Computed values

The (10-10) surface of wurtzite MgO (space group P63mc) (5.7 Å film) was studied in HSE06, where its calculated VBM–CBM gap equals 4.40 eV. Experimentally, bulk MgO (Fm-3m) has a band gap of 7.8 eV (direct).

Within r²SCAN+D4, GaLiSSe (space group No. 156) is found to have a calculated VBM–CBM gap of 1.20 eV.

AlBPN (space group No. 26) was studied in SCAN, where its calculated VBM–CBM gap equals 0.98 eV.

a (11$\bar{2}$0)-oriented LaCaNaI$_{6}$ surface (space group No. 149) (slab thickness = 15.9 Å) was studied in PBE, where its calculated VBM–CBM gap equals 2.52 eV.

A (111)-cut slab of NiSi$_{2}$ (nickel disilicide) (≈12 Å thick, Si → V substitution at the outermost Si sites) was studied in revPBE, where its calculated VBM–CBM gap equals 0.00 eV.

A (111)-cut slab of GaNi$_{3}$ (≈8 Å thick, Ga → Si substitution at the outermost Ga sites) was studied in RPBE, where its calculated VBM–CBM gap equals 0.00 eV.

Hf2Te3S3 (space group Pm) was studied in r²SCAN+rVV10, where its calculated VBM–CBM gap equals 0.00 eV.

The (010) surface of Y2Sc2AlPN4 (space group Imm2) (6.8 Å film) was studied in SCAN, where its calculated VBM–CBM gap equals 0.00 eV.

Within PBE, Zn$_{3}$Hg$_{2}$CdSe$_{6}$ (space group No. 8) (remark: doubtful: the gap is so narrow that the bands may be crossed or inverted) is found to have a calculated VBM–CBM gap of 0.09 eV.

a (11$\bar{2}$0)-oriented Al$_{2}$GaSb$_{3}$ surface (space group No. 156) (slab thickness = 4.3 Å) was studied in HSE06, where its calculated VBM–CBM gap equals 1.88 eV.

A nanosheet of NiMnTe$_{2}$ (space group No. 160) (4-layer) was studied in rev-vdW-DF2, where its calculated VBM–CBM gap equals 0.00 eV.

Within PBEsol, Sn5SSe4 (space group R-3m) is found to have a calculated VBM–CBM gap of 0.00 eV.

Within HSE06, the (10$\bar{1}$1) face of TiO$_{2}$ (titanium(IV) oxide) (space group No. 180) (slab thickness = 7.8 Å) is found to have a calculated VBM–CBM gap of 5.08 eV. In the lab, bulk TiO2 (anatase, I41/amd) shows a band gap of 3.2 eV.

Within PBE, a (001)-cut slab of YAs (yttrium monoarsenide) (≈12-Å-thick layer) is found to have a calculated VBM–CBM gap of 0.00 eV.

Hf3W3Mo2N8 (space group Pm) was studied in rVV10, where its calculated VBM–CBM gap equals 0.00 eV.

Within HSE06@PBE, a (100)-oriented ordered Hf$_{0.5}$Zr$_{0.5}$O$_{2}$ surface (space group No. 119) (slab thickness = 4.0 Å) is found to have a calculated VBM–CBM gap of 6.33 eV.

Within HSE06, a (10$\bar{1}$0)-oriented ordered CuIn$_{0.5}$Al$_{0.5}$O$_{2}$ surface (space group No. 164) (slab thickness = 13.3 Å) is found to have a calculated VBM–CBM gap of 1.65 eV.

SnGeO4 (space group I41/a) was studied in HSE06@PBE, where its calculated VBM–CBM gap equals 3.03 eV.

Within WC, a (111)-oriented bcc indium metal surface (slab thickness = 8.8 Å) is found to have a calculated VBM–CBM gap of 0.00 eV. Experiment gives bulk In (phase not stated) a band gap of 0 eV (a metal, no gap).

a (100)-oriented Cr$_{3}$GeN surface (space group No. 113) (slab thickness = 10.6 Å) was studied in LDA (remark: doubtful), where its calculated VBM–CBM gap equals 0.00 eV.

a (001)-oriented MoBaS$_{4}$ surface (space group No. 88) (slab thickness = 8.1 Å) was studied in HSE06@PBE, where its calculated VBM–CBM gap equals 2.40 eV.

Within HSE06@PBE, a (110)-oriented zinc-blende Si$_{0.5}$Ge$_{0.5}$ surface (space group No. 216) (9.8 Å film with H-terminated surfaces) is found to have a calculated VBM–CBM gap of 1.67 eV. Experimentally, Si0.5Ge0.5 (alloy, amorphous) has an optical gap of 1.43 eV (film, hydrogenated a-Si,Ge:H, about 50 at.% Ge, magnetron sputtered, Tauc plot).

Within TPSS, Ag$_{6}$AsPO$_{8}$ (space group No. 195) is found to have a calculated VBM–CBM gap of 0.00 eV.

Within PBEsol, PbSnSi$_{4}$Ge$_{6}$ (space group No. 6) is found to have a calculated VBM–CBM gap of 0.00 eV.

A sheet of SnCrTe3 was studied in HSE06, where its calculated VBM–CBM gap equals 0.86 eV.

Within HSE06@PBE, a nanosheet of MoSeTe (space group No. 8) (1 layer thick) is found to have a calculated VBM–CBM gap of 1.75 eV.

NbSe$_{2}$ (niobium(IV) selenide) (space group No. 8) was studied in PBE+D3(BJ), where its calculated VBM–CBM gap equals 0.00 eV. Experiment gives NbSe2 (trigonal prismatic polymorph) a band gap of 0 eV (a metal, no gap).

ordered InP$_{0.25}$As$_{0.75}$ (space group No. 25) was studied in PBEsol, where its calculated VBM–CBM gap equals 0.00 eV.

Within HSE06@PBE, NaCs$_{2}$SbCl$_{6}$ (space group No. 123) is found to have a calculated VBM–CBM gap of 1.74 eV.

Within PBE0@PBE, a sheet of orthorhombic Sb2Se3 (space group Pnma) (2 layers) is found to have a calculated VBM–CBM gap of 1.86 eV. When bulk Sb2Se3 (Pnma) is measured, the band gap is 1.2 eV (300 K).

A sheet of In5GaSe6 was studied in PBEsol, where its calculated VBM–CBM gap equals 1.64 eV.

Within GLLB-SC, W$_{3}$S$_{5}$Te (space group No. 8) is found to have a calculated VBM–CBM gap of 1.32 eV.